Simulation summary

We ran MACE-MPA-0 (machine-learned potential) on Al2 As1 N1 [Cm] (remark: doubtful: it relaxed to a cell whose proportions differ from the given one's by over 8%) and found that its formation energy per atom is -0.69 eV per atom.

We ran PBE on Pb4Hf3ZrO12 [I4mm] and found that its harmonic mean of the directional hole effective masses is 0.538 m_0.

We ran PET-MAD-S 1.6 (machine-learned potential) on a neutral Ta-on-Hf antisite (Ta_Hf) in hafnium tantalum carbide (HfTaC₂) [R3̄m] (28 atoms per supercell, pure elements as reference) and found that its E_f is 0.92 eV.

When Ca replacing Y (Ca_Y) in L12 YAl₃ (25% Ca doping) is calculated with WC, the density of states within about 0.4 eV of the Fermi energy is 0.318 states/eV per atom.

When a freestanding sheet of Sb2 Se3 [Pnma] (layer number N = 1) is calculated with PBE0@PBE, the computed E_gap is 1.99 eV. When bulk Sb2 Se3 (Pnma) is measured, the band gap is 1.2 eV (300 K).

We ran PBE on Al replacing Cd (Al_Cd) in B19 MgCd (1 of 16 replaced) (remark: doubtful) and found that its density of states within about 0.4 eV of the Fermi energy is 0.305 states/eV per atom.

We ran AM05 on neutral O in an interstitial position (Oᵢ) in bcc Ta (32 atoms per supercell, pure elements as reference) (remark: doubtful: it includes the strain energy of another functional's geometry) and found that its E_f is -3.96 eV.

We ran PBE on the (001) face of calcium magnesium silicide (CaMgSi) [Pnma] (t_film = 8.2 Å) (remark: doubtful: it includes the strain energy of another functional's geometry) and found that its specific surface energy is 0.87 J m⁻².

When Bi replacing Pb (Bi_Pb) in lead zirconium titanium oxide (Pb₂ZrTiO₆) [Pmm2] (1 of 6 replaced) is calculated with PBE (remark: doubtful), the net magnetic moment of the simulation cell (spin only) is 0.917 Bohr magnetons and the maximum site-projected spin moment is 0.251 Bohr magnetons.

We ran PBE+D3(BJ) on In1 Sb1 Se1 Te2 [R3m] (remark: doubtful: the gap is so narrow that the bands may be crossed or inverted) and found that its computed E_gap is 0.07 eV.

When yttrium chloride (YCl₃) [C2/m] is calculated with optB86b-vdW, the computed Eg (direct) is 4.552 eV.

When wurtzite InSb(112̄0) surface [P6₃mc] (t_film = 7.0 Å) is calculated with PBE, the average nearest-neighbour interatomic distance is 2.858 Å, the z_max − z_min of the slab's atomic positions is 5.194 Å and the shortest interatomic contact is 2.839 Å.

We ran LDA on alpha-Fe(110) surface (t_film = 17.7 Å) and found that its net magnetization is 2.21 μB per atom.

We ran WC on the Co-Ag-Pd compound Co₄AgPd₃ [R3̄m] (remark: doubtful: it includes the strain energy of another functional's geometry) and found that its E_mix (ref. CoAg and CoPd, both R3̄m) is 14.14 meV/atom.

We ran optB88-vdW on I replacing Se (I_Se) (next to 3 Mo) in tantalum molybdenum selenide (TaMoSe₄) [P6̄m2] (1 of 16 replaced) (remark: doubtful: the average over energy may be far from the value at the Fermi level itself, and can even change the other way) and found that its density of states within about 0.4 eV of the Fermi energy is 0.428 states/eV per atom.

We ran PBE+D3(BJ) on Mo3 Re1 S4 Te4 [Pm] and found that its density of states within about 0.4 eV of the Fermi energy is 0.247 states/eV per atom.

When the (111) face of actinium hydride (AcH₂) [Fm3̄m] (t_film = 6.7 Å) is calculated with r2SCAN, the specific surface energy is 0.65 J m⁻².

When the (100) face of silver indium aluminum selenide (Ag₂InAlSe₄) [I4̄] (t_film = 15.0 Å) is calculated with MACE-MPA-0 (machine-learned potential), the specific surface energy is 0.51 J m⁻².

We ran r2SCAN on the Ni-Al compound NiAl₇ [Fmmm] and found that its density of states within about 0.4 eV of the Fermi energy is 0.358 states/eV per atom.

When C3 Si5 [P4̄3m] is calculated with PBEsol, the ρ_calc is 2.935 g/cm³, the average nearest-neighbour interatomic distance is 1.986 Å, the length of lattice vector a is 4.639 Å, the average bond length from C to its 4 closest atoms is 1.958 Å and the average bond length from Si to its 4 closest atoms is 2.047 Å.

We ran HSE06 on Sr(001) surface [Fm3̄m] (t_film = 18.0 Å) and found that its computed E_gap is 0.00 eV. When bulk Sr (fcc, Fm-3m) is measured, the band gap is 0 eV (a metal, no gap).

When hafnium niobium nitride (HfNb₈N₉) [C2] (dopant pair: middle) is calculated with SCAN (remark: doubtful: it includes the strain energy of another functional's geometry), the binding energy Eb of the defect pair (negative for attraction) is 0.062 eV.

When a neutral Se-on-W antisite (Se_W) (site 3 of 4) in Se5 Te3 W4 [P1] (24 atoms per supercell, pure elements as reference) is calculated with r2SCAN (remark: doubtful: it includes the strain energy of another functional's geometry), the E_f is 3.44 eV.

We ran PET-OMat-S+D3(BJ) (machine-learned potential) on Cl2 Cs1 I1 Sr1 [P4mm] and found that its cell volume per atom is 42.0 Å³ per atom.